Within r²SCAN, Ti3Co4In (P4/mmm) is found to have an interband ε2 at 0.5 eV of 28, an interband ε2 at 0.75 eV of 27, an interband ε2 at 1 eV of 14, an interband ε2 at 1.25 eV of 16, an interband ε2 at 1.5 eV of 18 and an interband ε2 at 2 eV of 30.
Within r²SCAN, Pt4Sr2Ge3As (P-4m2, tetragonal) is found to have a density of 10.5 g/cc.
Zr2RuZn (P4/mmm) was studied in r²SCAN, where its magnitude of the Ru quadrupole coupling constant equals 17.5 MHz, its maximum ruthenium nuclear quadrupole resonance (NQR) frequency equals 5.24 MHz, its Vzz(Zn) equals 2.25 ×10²¹ V/m², its electric field gradient asymmetry η at the zinc nucleus equals 0.00, its magnitude of the Zn quadrupole coupling constant equals 6.64 MHz and its maximum zinc nuclear quadrupole resonance (NQR) frequency equals 1.99 MHz.
Ag2Mg4Sr (P42/mnm, tetragonal) was studied in r²SCAN, where its modulus of rigidity equals 20.2 GPa, its Young's modulus equals 52.5 GPa, its Poisson's ratio (μ) equals 0.30, its density equals 3.99 g/cc, its bulk modulus equals 43.3 GPa and its elastic anisotropy (universal index) equals 1.3.
GaCoZr (P-62m, hexagonal) was studied in r²SCAN, where its μ0M equals 0.070 T and its electron spin polarisation at εF equals 6 %.
Within r²SCAN, the 119Sn Mössbauer parameters of SnPd6Ca2 (P-3m1, trigonal) is found to have an isomer shift at Sn nuclei (CaSnO3 or SnO2 standard) of 1.68 mm/s, a nuclear quadrupole splitting of Sn of 1.10 mm/s, a Vzz(Sn) of -13.3 ×10²¹ V/m² and an electric field gradient asymmetry η at the tin nucleus of 0.00.
Within r²SCAN, Ba3SiO5 (I4/mcm) is found to have an average net Bader charge per Ba atom of 1.56 e, an average net Bader charge per Si atom of 3.28 e and an average net Bader charge per O atom of -1.59 e.
Rb4OIBr (Cmcm, orthorhombic) was studied in r²SCAN+rVV10, where its electron density-of-states effective mass equals 0.38 m_0, its effective density of states in the conduction band at 300 K equals 5.9e+18 cm⁻³, its energy distance from the lowest conduction band to the next equals 1.28 eV, its hole effective mass mh* equals 1.5 m_0, its mdh* equals 5.8 m_0 and its valence band effective density of states Nv at 300 K equals 3.5e+20 cm⁻³.
Co2CrV3P6O24 (P1, triclinic) was studied in r²SCAN+U, where its modulus of rigidity equals 50.5 GPa, its Young's modulus equals 136 GPa, its Poisson's ratio (μ) equals 0.35, its density equals 3.47 g/cc, its bulk modulus equals 150 GPa and its elastic anisotropy (universal index) equals 1.0.
Within r²SCAN, TmTbSi2O7 (C2, monoclinic) is found to have an electron density-of-states effective mass of 0.52 m_0, an effective density of states in the conduction band at 300 K of 9.4e+18 cm⁻³, an energy distance from the lowest conduction band to the next of 1.10 eV, a hole effective mass mh* of 3.1 m_0, a mdh* of 4.2 m_0 and a valence band effective density of states Nv at 300 K of 2.1e+20 cm⁻³.
Bi4SnCa2 (I4/mmm, tetragonal) was studied in r²SCAN+rVV10, where its ρλ along the worst axis equals 23.6 ×10⁻¹⁶ Ω m².
PtPd2Ti (P4/mmm, tetragonal) was studied in r²SCAN, where its unscreened Drude plasma energy equals 2.65 eV, its lowest of the three principal unscreened plasma energies equals 2.54 eV, its lowest volume plasmon energy Ep equals 21.68 eV, its solar absorptivity of the opaque material equals 37 %, its luminous transmittance of a 10 nm thick film equals 8 % and its hyperbolic bandwidth equals 0.00 eV.